Calculations on largely disordered Pt3Tl on amorphous Al2O3 with 2 O/nm² between them with DFT-r2SCAN (remark: a learned potential made the glass; this method failed its lab check) yield a metal gate effective work function of 5.577 eV.
With r2SCAN+rVV10, we obtain for Pt(111) on In2O3(11−20) (corundum structure) an interfacial distance of 1.94 Å.
Calculations on the InSe(0001) [P6_3/mmc]/hexagonal CdS(10-10) interface with r2SCAN+rVV10 with HSE06 band edges yield a valence-band edge of InSe above that of CdS of 0.36 eV and a conduction-band edge of InSe above that of CdS of -0.71 eV.
Calculations on cubic ScPd3(100) deposited on tetragonal Cu2CdSnS4(001) with r2SCAN+rVV10 (remark: this method failed a lab check: work of separation) yield a separation work of 1.97 J m⁻².
With r2SCAN+rVV10 with HSE06 band edges, we obtain for a cubic NbC(100) contact on orthorhombic Ag2GeO3(001) (remark: this method failed a lab check: a barrier's change between two metals on one substrate) a Schottky barrier Φn of -0.02 eV and a Schottky barrier Φp of 1.26 eV.
Calculations on PdH on top of AlGaN2(000-1) with r2SCAN with HSE06 band edges (remark: this method failed its lab check) yield a Schottky barrier Φn of 1.40 eV and a Schottky barrier Φp of 2.78 eV.
With DFT-r2SCAN, we obtain for MgB2 on top of Si(111) an interfacial energy of 1.38 J m⁻².
Calculations on cubic Co(111) deposited on trigonal Mg4Nb2O9(0001) with r2SCAN+rVV10 yield a shortest film–substrate distance of 2.76 Å and an interfacial dipole energy of 1.43 eV.
With DFT-HSE06, we obtain for Ag(110) contact on GaAs(110) with As replaced by O at the interface (areal density 2.2 × 10¹⁴ cm⁻²) (remark: an idealized interface; the same calculation in r2SCAN failed its lab check on Si and Ge) an interfacial segregation energy relative to bulk GaAs of -1.45 eV and a dopant-induced shift of the electron Schottky barrier of -0.09 eV.
Calculations on WTe2/WSeS bilayer with HSE06 with r2SCAN's spin-orbit shift yield a calculated Eg(WSeS) of 1.904 eV and a calculated Eg(WTe2) of 1.139 eV.
Calculations on the a-Y0.9Hf0.1O1.13N0.28/GaN interface with dielectric-dependent PBE0 (remark: a learned potential made the glass) yield a calculated Eg,ins of 3.951 eV.
Calculations on Co(0001)/matlockite-type LaOCl(001) with r2SCAN+rVV10 yield an interfacial distance of 2.31 Å.